We ran PET-MAD-S 1.6 (machine-learned potential) on substitutional zinc on the gallium site (5-fold site) in intermetallic LaIrPtGa₂ (space group Cmme, No. 67) (on 1 of 12 sublattice sites) and found that its energy of substitution is 0.86 eV.
We ran r2SCAN+SOC on the (112̄0) surface of barium lanthanum palladium phosphide BaLaPd₂P₂ (space group P3̄m1, No. 164) (6.3-Å-thick slab) (remark: doubtful: it includes the strain energy of another functional's geometry) and found that its surface energy per unit area is 1.14 J m-2.
When SnGeTe2 (space group Cmcm) is calculated with HISS, the calculated electronic band gap is 0.00 eV.
When a (110) surface slab of intermetallic La₂AuCu (ca. 8 Å thick, in the ordered crystal's own setting, outermost Au sites occupied by Hg) is calculated with PBEsol, the workfunction is 3.11 eV.
We ran PBEsol on intermetallic Ta₂NbW₃Mo₆ (space group Immm, No. 71) and found that its density of electronic states g(E) within roughly 0.4 eV on either side of the Fermi level is 0.479 states/eV per atom, its isotropic shear modulus μ (Hill approximation) is 122.7 GPa, its E_VRH is 320.1 GPa, its Poisson's ratio (Hill) is 0.305, its longitudinal sound velocity v_l (polycrystalline) is 5.628 km s⁻¹ and its transverse wave speed c_T in a polycrystalline solid is 2.982 km s⁻¹.
We ran HSE06 on a neutral silver antisite on the gallium site (next to 6 Ag and 6 Ga) in intermetallic Ag₆ZnGa₅ (space group C2/m, No. 12) (calculated in a cell of 36 atoms) and found that its density of electronic states g(E) within roughly 0.4 eV on either side of the Fermi level is 0.270 states/eV per atom.
When the (110) surface of intermetallic CaBi (space group P4/mmm, No. 123) (13.1-Å-thick slab) is calculated with WC, the calculated electronic band gap is 0.00 eV.
When a neutral Cu-on-Al antisite in PtCu2Al (space group I-4m2) (32-atom cell) is calculated with HSE06, the density of electronic states g(E) within roughly 0.4 eV on either side of the Fermi level is 0.254 states/eV per atom.
When Sc₆Ge₂PTe₃ (space group C2/m, No. 12) is calculated with PBEsol, the bulk modulus B_0 is 78 GPa.
We ran SevenNet-0 (machine-learned potential) on ScTiHf2Pd12 (space group I4/mmm) and found that its heat of formation is -0.81 eV per atom.
When a neutral zirconium vacancy in zirconium iron germanide Zr₂Fe₃Ge (space group P6₃/mmc, No. 194) (calculated in a cell of 36 atoms) is calculated with MS-B86bl, the density of electronic states g(E) within roughly 0.4 eV on either side of the Fermi level is 0.608 states/eV per atom, the spin polarization P close to the Fermi level is -16.69 %, the total spin moment m_s of the cell is 27.5 Bohr magnetons and the maximum atom-resolved spin moment is 2.034 Bohr magnetons.
When a neutral O vacancy in CaC4O4 (space group I41/amd) (36-atom cell, from the pure elements) is calculated with LDA (remark: doubtful: it includes the strain energy of another functional's geometry), the E_f is 5.04 eV.
When a neutral manganese antisite on the rubidium site in rubidium manganese selenide Rb₂Mn₃Se₄ (space group Ibam, No. 72) (calculated in a cell of 36 atoms) is calculated with PBEsol+DMFT (remark: not the ground state), the largest local d moment surviving at long times in the paramagnet is 4.843 Bohr magnetons and the largest equal-time local magnetic moment of any d shell is 4.860 Bohr magnetons.
We ran BEEF-vdW on the (100) surface of intermetallic FeCo₂Pt (space group I4̄m2, No. 119) (7.2-Å-thick slab) and found that its workfunction is 4.86 eV.
When tin on a lattice site in face-centered cubic platinum (on 1 of 27 sublattice sites) is calculated with PBEsol (remark: doubtful), the energy of substitution is -1.44 eV.
When a (100) surface slab of intermetallic Co₂PtNi₃Al₆ (thickness ≈ 12 Å, indexed as {102} in the underlying tetragonal cell) is calculated with r²SCAN, the density of electronic states g(E) within roughly 0.2 eV on either side of the Fermi level is 0.382 states/eV per atom, the spin polarization P close to the Fermi level is -10.41 % and the maximum atom-resolved spin moment is 1.293 Bohr magnetons.
When the (101̄1) surface of yttrium nickel selenide Y₂Ni₂Se (space group R3̄m, No. 166) (13.4-Å-thick slab) is calculated with r2SCAN+rVV10, the workfunction is 2.83 eV.
When the (110) surface of intermetallic Hf₂RhZn (space group P4/mmm, No. 123) (9.3-Å-thick slab) is calculated with HSE06, the calculated electronic band gap is 0.00 eV.
We ran PBEsol on intermetallic TiV₃Mo₄Pd₄ (space group I4mm, No. 107) and found that its bulk modulus B_0 is 222 GPa.
When lanthanum monosilicide (space group P2₁/m, No. 11) is calculated with HSE03, the density of electronic states g(E) within roughly 0.4 eV on either side of the Fermi level is 0.682 states/eV per atom.
We ran PBEsol on the (111) surface of face-centered cubic nickel (8.0-Å-thick slab) and found that its mean nearest-neighbour distance is 2.426 Å, its film thickness t from the outermost nuclear positions is 5.938 Å and its shortest interatomic distance is 2.426 Å.
When a neutral carbon vacancy (site 1 of 3) in a sheet of copper(II) tetracyanidoborate (calculated in a cell of 19 atoms) is calculated with r2SCAN+D4, the total spin moment m_s of the cell is 3 Bohr magnetons and the maximum atom-resolved spin moment is 1.183 Bohr magnetons.
When substitutional tantalum on the silver site (site 2 of 2) in silver tetrathioarsenate (space group Pmn2₁, No. 31) (on 1 of 12 sublattice sites) is calculated with r²SCAN, the lattice constant a is 7.814 Å, the cell parameter along the b axis is 7.057 Å, the lattice parameter c is 6.696 Å, the average bond length at the dopant site (4 nearest neighbors) is 2.298 Å and the change in cell volume per atom is 1.940 %.
When a neutral sulfur vacancy (site 1 of 4) in indium sulfide In₅S₇ (space group C2/m, No. 12) (calculated in a cell of 36 atoms) is calculated with r2SCAN+SOC, the density of electronic states g(E) within roughly 0.4 eV on either side of the Fermi level is 0.154 states/eV per atom.